formula; case; theory; distance from the P atom to its nearest neighbour, O (charge +1) [Å]; displacement of the P atom from the lattice site (charge +1) [Å]; distance from the P atom to its nearest neighbour, O (charge 0) [Å]; displacement of the P atom from the lattice site (charge 0) [Å]; distance from the P atom to its nearest neighbour, O (charge -1) [Å]; displacement of the P atom from the lattice site (charge -1) [Å]
macedonite (PbTiO3); P_Ti center; r2SCAN meta-GGA; 1.53; 0.47; 1.53; 0.47; 1.59; 0.42